Computed values

When CaMgLa2(1 1 0) surface (space group P4/mmm) (5.7 Å slab) is calculated with DFT (r2SCAN), the surface energy γ is 0.65 J/m².
We ran DFT (r2SCAN) on MgAuO2 (space group Cmmm) and found that its theoretical bandgap energy is 0.00 eV.
When Zn on the Mg site (Zn_Mg) (next to 3 Ni and 5 Rh) in Mg4Rh3Ni (space group R-3m) (1 in every 16 substituted) is calculated with DFT (r2SCAN), the density of states N(E) averaged over approximately EF ± 0.4 eV is 0.511 states/eV per atom.
When Au2AgIn(1 0 0) surface (space group I-4m2) (4.1 Å slab) is calculated with DFT (PBEsol) (remark: doubtful), the work function φ is 4.37 eV.